orthorhombic SnFeAg₂SeS₃ (Pmn2₁, No. 31) by r2SCAN meta-GGA (remark: not the ground state; doubtful: it includes the strain energy of another functional's geometry) => mixing enthalpy with respect to Pmn21 Ag₂FeSnSe₄ and Pmn21 Ag₂FeSnS₄ 4.033 meV/atom